DFT results

SCAN run on Ba2 Cu1 O3 (space group Immm, #71) finished: theoretical band-gap energy = 0.0 eV
r²SCAN run on Mo1 Ni1 Ti2 (space group P4/mmm, #123), same cell size and shape as Ti2MoPd finished: compression modulus = 127 GPa
PBEsol run on MoNiAg2Al6 (space group Amm2) finished: density of states within about 0.2 eV of the Fermi energy = 0.342 states/eV per atom
r2SCAN+rVV10 run on Mo4 S3 Se1 Te4 (space group P3m1, #156) finished: average volume per atom = 22 A^3/atom
vdW-DF2 run on B2 caesium bromide finished: electron effective mass m* = 0.32 mₑ
PBEsol run on coesite (silicon(IV) oxide) (space group C2/c, #15), -2.4% [001] uniaxial strain, lateral dimensions fixed finished: electron effective mass m* = 0.47 mₑ [expt.: SiO2 (amorphous): electron mass 0.5 m_e (film, tunnelling effective mass, thermally grown thin oxide, Fowler-Nordheim tunnelling)]
PBEsol run on B3 In2 N3 P2 (space group I-4m2, #119) finished: density of states within about 0.2 eV of the Fermi energy = 0.311 states/eV per atom
v2-sregTM run on Ga1 In3 S1 Se3 (space group Cm, #8), under biaxial strain of +2% in the (100) plane, other dimensions fixed finished: theoretical smallest direct gap = 0.670 eV